Calculated properties

* MgAl4 intermetallic in Immm: r2SCAN wavelength (dip in reflectance) 740 nm, reflectance (dip in reflectance) 82 %
* BaLa2Ga6 intermetallic in P6/mmm: r2SCAN wavelength (dip in reflectance) 620 nm, reflectance (dip in reflectance) 38 %
* Sc2Ir3Ge in R-3m: r2SCAN wavelength (dip in reflectance) 600 nm, reflectance (dip in reflectance) 55 %
* Sc5Pt4Sn intermetallic in P4/mmm: r2SCAN wavelength (dip in reflectance) 400 nm, reflectance (dip in reflectance) 29 %